Simulation summary

In5GaTeSe5 in Cm by rVV10 → formation energy from the elements -0.44 eV/atom
Al4PAsSb2 in P3m1, (11-20) surface, 10.3 Å film by HSE06 → surface energy γ 0.53 J/m^2
PtTe2 in P-3m1, Co substituting for Pt, 1 in 9 by HSE06 → D(E) averaged from about 0.4 eV below to about 0.4 eV above E_F 0.227 states/eV per atom
Y6CuSe3S2 in C2/m, (010) surface, 17.8 Å film by HISS → calculated band gap 0.00 eV
C1 Mo2 Si2 Sr1 in P4/mmm, N-for-C substitution (N(C)), 1 out of 4 by r2SCAN → D(E) averaged from about 0.4 eV below to about 0.4 eV above E_F 0.456 states/eV per atom
Mg3Zn4S7 in Cm, neutral Zn vacancy (site 3 of 4), 42-atom cell, from the pure elements by r2SCAN → E_f 4.93 eV
SnPt4S7Se3 in P3m1, Bi substituting for Pt (site 3 of 4), 1 in 12 by SCAN+rVV10 → ΔE_sub 1.96 eV
Ag2PbBr4 in C2/m, (110) surface, 12.7 Å film by LDA → conduction band minimum below the vacuum level 4.20 eV